Formula	Symmetry	System	Method	Remark	Result
ordered Hf0.5Zr0.5O2	#7	La on the Zr site next to Ta on the Hf site (La(Zr)–Ta(Hf)), ordered alloy phase	hybrid DFT (HSE06)	-	spin magnetic moment in the +1 charge state 1 μ_B; spin magnetic moment in the 0 charge state 0 μ_B; spin magnetic moment in the -1 charge state 1 μ_B
B3 aluminium antimonide	-	Be on the Al site (Be(Al)), in the growth regime where the defect forms most readily	r2SCAN+rVV10 with HSE06 band edges	-	defect formation energy ΔHD,q (q = 0, EF = EV) 0.80 eV; defect formation energy ΔHD,q (q = -1, EF = EV) 0.86 eV
AgZnAsO4	I-4	F on O's site, in equilibrium with the phases into which the crystal would decompose	r2SCAN with HSE06 band edges	-	defect formation energy ΔHD,q (q = +1, EF = EV) -0.19 eV; defect formation energy ΔHD,q (q = 0, EF = EV) 2.13 eV; defect formation energy ΔHD,q (q = -1, EF = EV) 3.95 eV
CaZnO2	Pna21	(110) surface, ending in O over Ca and Ca, from the bulk band edges	DFT (r2SCAN)	-	electron affinity 1.00 eV
CeHf7O16	#1	Ce_Hf + Hf_Ce antisite pair, charge: 0	DFT (r2SCAN)	-	energy required to interchange two atoms on nearby lattice sites -0.07 eV
B2InNiO6(011)	#2	O-terminated, with O and NiInB2O2 beneath	r2SCAN+U	-	specific surface energy 0.69 J/m^2
LiORb(102)	#62	Li-terminated, with Rb beneath, from the bulk band edges	DFT (r2SCAN)	-	IP 2.87 eV
Al10Ba7(01-12)	#166	Ba-terminated, with Al beneath	DFT (r2SCAN)	-	work function 2.43 eV
GaIr2Nb2Sb	#122	Ge on the Sb site (Ge(Sb))	r2SCAN with HSE06 band edges	-	(0/-) acceptor level above the valence band 0.01 eV; (0/-) acceptor level below the conduction band 0.97 eV
24R-carborundum	-	H interstitial (H(i))	hybrid DFT (HSE06)	-	(+/-) transition level above the valence band 1.88 eV; (+/-) transition level below the conduction band 0.73 eV
GeNb2Te4	P21/c	Te vacancy, site 4e at 0.37 0.74 0.12, in the growth that favours it most	r2SCAN+rVV10 with HSE06 band edges	-	midgap formation energy 1.94 eV
Ag2Al2Se3Te(20-1)	#5	Se-terminated, with Al beneath, from the bulk band edges	r2SCAN+rVV10	-	electron affinity 4.20 eV
Zr0.5Hf0.5CuSi2	P4/nmm	random alloy	DFT (r2SCAN)	-	volume per atom 15.2 Å³ per atom
PdF4	Fdd2	(010) surface, ending in half a plane of F over half a plane of F and Pd	DFT (r2SCAN)	The electron affinity lies outside the usual range, so it may be wrong	energy of filled surface states above the top of the valence band 0.68 eV; lowest empty surface level below the bottom of the conduction band 0.14 eV; mean in-plane tensile surface stress 0.8 N/m
CaCu2O4	I41/a	Cu vacancy	hybrid DFT (HSE06)	-	(2+/+) double donor level above the valence band 0.41 eV; (2+/+) double donor level below the conduction band 1.86 eV
BeCd3Te4	#121	Te-on-Cd antisite (Te(Cd)), Wyckoff position 2a at (0, 0, 0), chemical potentials most favourable to the defect	r2SCAN+rVV10 with HSE06 band edges	-	midgap formation energy 1.24 eV
polar orthorhombic hafnium(IV) oxide	-	N interstitial migration, q=-3	hybrid DFT (HSE06)	r2SCAN's barrier changed by -0.35 eV from the smaller supercell to the larger, so it may not be converged in the cell's size	[0 0 1] migration barrier 1.34 eV
B4O11Sc2Sr2	#2	Sr-on-Sc antisite (Sr(Sc))	r2SCAN with HSE06 band edges	further charges may be stable	(0/-) acceptor level above the valence band 1.56 eV; (0/-) acceptor level below the conduction band 4.90 eV
Zn2SnO4	Cmmm	Al on Sn's site	r2SCAN with HSE06 band edges	-	unpaired electron count at charge 0 1; unpaired electron count at charge -1 0.00
2H-aluminium nitride	-	O on the N site next to a N vacancy (O(N)–V(N))	hybrid DFT (HSE06)	O_N–v_N(+4) may not be converged	metastable (4+/3+) transition level above the valence band 0.51 eV; metastable (4+/3+) transition level below the conduction band 5.09 eV
O8RbV3(010)	#11	VO-terminated, with O beneath	DFT (r2SCAN)	-	specific surface energy 0.41 J/m^2
In5IrY(100)	#123	terminated by a half layer of In, with YIrIn2 beneath	DFT (r2SCAN)	-	mean in-plane tensile surface stress 2.0 N/m
GeY(100)	#62	Y-terminated, with Ge beneath	DFT (r2SCAN)	-	outward relaxation of surface Y atoms relative to the slab center -0.24 Å
Ho2Ni2Pb	Cmmm	(110) surface, ending in Ho over Ni	DFT (r2SCAN)	-	work function 3.26 eV
Mn4Pr3Sn4(001)	#71	Pr-terminated, with 2 Mn beneath	DFT (r2SCAN)	-	work function 3.08 eV
α-Al2O3	R-3c	C on Al's site next to La on Al's site	PBE0	C_Al–La_Al(-3) has rearranged away from the named sites	(2-/3-) triple acceptor level above the valence band 6.72 eV
PtSnTh(100)	#216	ThSn-terminated, with Pt beneath, from the bulk band edges	hybrid DFT (HSE06)	-	electron affinity 2.95 eV
B4BaO12Sb2	#15	neutral B vacancy (V(B)), 8f site at (0.12, 0.03, 0.89), B-rich conditions	DFT (r2SCAN)	-	formation energy without structural relaxation 11.26 eV; change in net magnetic moment 1 μ_B
chalcopyrite zinc germanium diarsenide	-	Sb on the Ge site (Sb(Ge)), in the growth regime where the defect forms most readily	r2SCAN with HSE06 band edges	further charges may be stable	midgap formation energy 0.74 eV
Li5AlO4	Pbca	Al on Li's site, site 8c at 0.1 0.14 0.13, in the growth that favours it most	r2SCAN with HSE06 band edges	further charges may be stable	defect formation energy ΔHD,q (q = +2, EF = EV) -6.63 eV; defect formation energy ΔHD,q (q = +1, EF = EV) -1.63 eV; defect formation energy ΔHD,q (q = 0, EF = EV) 3.97 eV
cinnabar-type mercury(II) telluride	-	-	r2SCAN+rVV10 with HSE06 band edges	-	p-type doping limit above the VBM -0.04 eV; EC − EF at the n-type dopability limit 0.09 eV
CaCuO12P4(001)	#15	terminated by 2 O, with O beneath, from the bulk band edges	DFT (r2SCAN)	-	IP 8.18 eV